| Compound | Symmetry | Theory | Bulk modulus B0 [GPa] |
|---|---|---|---|
| Mn₃Al | #139 | DFT-r2SCAN | 100 |
| Ti3ON3 | I-43m | DFT-r2SCAN | 176 |
| Cs₂MgTe₂ | #36 | r²SCAN+rVV10 | 19 |
| LiNb6Ir | Pm-3 | DFT-r2SCAN | 182 |
| ordered In₀.₈Ga₀.₂N | #33 | r²SCAN+rVV10 | 154 |
| monocalcium aluminate | #82 | DFT-r2SCAN | 79 |
| YAu | #63 | DFT-r2SCAN | 90 |
| Zn₃CrN₄ | #31 | DFT-r2SCAN | 169 |
| ScGeO | #129 | DFT-PBEsol | 106 |
| AsTeSe₄ | #12 | r²SCAN+rVV10 | 37 |
| Se₂S | #13 | r²SCAN+rVV10 | 17 |
| BaBeGe | P63/mmc | DFT-PBEsol | 49 |
| Ag₄ZnP₁₂ | #4 | DFT-r2SCAN | 63 |
| Nb4C3O2 | Cm | DFT-r2SCAN | 206 |
| ThPo₂Te₃ | #63 | r²SCAN+D4 | 17 |
| ScZr₆N₈ | #225 | DFT-r2SCAN | 239 |
| bismuth scandate | #148 | DFT-r2SCAN | 117 |
| TlSbO₃ | #182 | r²SCAN+rVV10 | 44 |
| IrAlSi₆ | #166 | DFT-r2SCAN | 107 |
| yttrium sulfide | #12 | DFT-r2SCAN | 53 |
| Bi₇Pt₁₀O₂₄ | #1 | DFT-r2SCAN | 130 |
| BeSiB₂S₆ | #5 | r²SCAN+rVV10 | 81 |
| Cu₉Cd₃GeSb₃Se₁₃ | #146 | DFT-r2SCAN | 51 |
| Mn₂HF₃ | #12 | r²SCAN+U | 83 |
| CuBe₂O₃ | #131 | r²SCAN+U | 204 |
| scandium monotelluride | #129 | r²SCAN+rVV10 | 60 |
| NiMoO4 | Cmcm | r²SCAN+U | 75 |
| RbMn₈As₄Te₂ | #139 | DFT-r2SCAN | 23 |
| SrCaNi2H6 | P4/nmm | DFT-r2SCAN | 77 |
| ordered ZrTe₀.₂₅S₂.₇₅ | #6 | r²SCAN+rVV10 | 39 |
| Mg₆VO₇ | #148 | r²SCAN+U | 169 |
| RbNaAl₂(CN₂)₄ | #91 | DFT-r2SCAN | 35 |